Simulation summary

At the DFT (r2SCAN) level, an In atom (bonded to 6 O; 2.94 Å from the defect) at an O vacancy holding one H (charge -1; as H on metal; the missing O was bonded to 2 Ga and 1 Zn; nearest metals Zn at 1.5 Å, Ga at 1.7 Å, Ga at 2.1 Å, In at 3.3 Å and In at 3.8 Å) in low-density amorphous InGaZnO4 (5.24 g/cm³) (remark: such values missed their lab check, which had only other elements; a learned potential made the glass; metals trap two of the electrons, and in HSE06 such forms are almost never as stable as charge +1) shows a QCC C_Q for In-115 of -257 MHz and an electric field gradient asymmetry parameter of 0.70.